Computed values

Formula & Space group & Case & Functional & Remark & Result & experimental value \\
\hline
orthorhombic magnesium germanium nitride(100) & Pna2$_1$ & slab thickness = 13.8 Å & PBE+D3 & doubtful: it includes the strain energy of another functional's geometry & surface energy per unit area 1.99 J/m2 & - \\
trigonal Ge$_5$Si & P3m1 & Al on the Si site (Al$_{Si}$), sublattice concentration 1/4 & PBE & - & lattice constant a 4.048 Å; lattice parameter c 9.930 Å; ⟨d$_{NN}$⟩ (dopant site, 4-fold coordination) 2.488 Å; volume change per atom 0.936 % & - \\
chalcopyrite MgSiN2 & I-42d & (110) surface, 9.8 Å film & PET-OMat-S+D3(BJ) (machine-learned potential) & - & surface energy per unit area 2.54 J/m2 & - \\
tetragonal SnPbTe$_2$ & P4/mmm & - & r2SCAN & - & heat of formation -0.39 eV/atom & - \\
trigonal CdPb$_2$S$_2$Se & P3m1 & neutral S-on-Se antisite (S$_{Se}$), simulation box of 24 atoms & PBEsol & - & average outward relaxation of the first-neighbor shell around the defect -0.053 Å; maximum atomic displacement in the host lattice 0.077 Å & - \\
rhombohedral AlInN$_2$(11-20) & R3m & slab thickness = 5.0 Å & PBE & - & ionisation energy 4.88 eV & - \\
monoclinic FeMnP$_2$S$_6$ & C2 & two-dimensional crystal, 2-layer & r2SCAN+rVV10 & - & vacuum work function 5.41 eV & - \\
orthorhombic SnGe$_2$SiO$_8$ & Imm2 & Al on the Ge site (Al$_{Ge}$) (site 1 of 2), sublattice concentration 1/6 & BLYP+D3(BJ) & doubtful: it includes the strain energy of another functional's geometry & substitutional energy -3.49 eV & - \\
GaAl3N4 & Cm & (010) surface, 6.3 Å film & PBE & - & ionisation energy 5.83 eV & - \\
trigonal GeBi$_2$Sb$_2$Te$_7$ & P3m1 & In on the Sb site (In$_{Sb}$) (site 1 of 2), sublattice concentration 1/6 & rVV10 & doubtful & substitutional energy -0.18 eV & - \\
4H-tin(IV) selenide & - & two-dimensional crystal, 3-layer & LDA & - & calculated bandgap energy 0.37 eV & bulk SnSe2 (phase not stated): band gap 1.0 eV (single crystal, indirect, forbidden transitions, optical absorption) \\
MgSn5O6 & Cm & sheet, 1 layer & r2SCAN+rVV10 & - & calculated direct band gap 3.041 eV & - \\